When the reaction O-H* + Ir(MeCp)(chd) → O-Ir(MeCp)(chd·H)* (Ir(MeCp)(chd) = (1,3-cyclohexadiene)(methylcyclopentadienyl)iridium) at a full inhibitor layer of (dimethylamino)trimethylsilane (bound by SiMe3(NMe2) + H* → SiC3H9* + C2H7N; 2.8 per nm²) on a-SiO2 slab with 4.1 surface OH per nm² (1.45 nm² cell, gas at 10 Pa) is calculated with transition-state theory on ωB97M-V//r2SCAN+rVV10 (remark: not checked against measurements; from a constrained structure, not a true saddle; one patch of a glass that a learned potential made; the slab has a lower form; with estimated vibrations), the log10 of the rate constant from the adsorbed state in s⁻¹ at 250 °C is -42.0.
When Mo(CO)6 adsorbed on a full inhibitor layer of pivalic acid (bound by tBuCOOH → C5H9O2* + ½ H2; 3.9 per nm²) on clean (100)-oriented TiN surface (1.78 nm² cell) is calculated with transition-state theory on r2SCAN+rVV10 (remark: not checked against measurements; its electronic state is in doubt; the reference layer relaxed to a lower form; with estimated vibrations), the decadic logarithm of the molecular desorption rate constant in s⁻¹ at 150 °C is 12.7.